Simulation summary

Formula & Symmetry & System & Theory & Remark & Extraordinary minus ordinary refractive index & experimental value \\
\hline
ordered ZnTe₀.₂₅Se₀.₇₅ & P4̄3m, cubic & at 8 GPa & DFT-LDA & - & 0.000 & - \\
Th₂N₂Se & I4/mmm, tetragonal & - & DFT (r2SCAN) & doubtful: two programs disagree under PBEsol & -0.196 & - \\
calcite-type ScBO3 & R-3c & - & DFT (PBEsol) & doubtful & -0.095 & - \\
cubic cadmium sulfide & F4̄3m, cubic & - & PBEsol+D3(BJ) & - & 0.000 & CdS (P63mc): size of the birefringence 0.018 (single crystal, at 650 nm) \\
vacancy-ordered double perovskite rubidium hexabromostannate & - & - & DFT (PBEsol) & - & 0.000 & - \\
rock-salt PbTe & Fm-3m & - & DFT (PBE) & - & 0.000 & - \\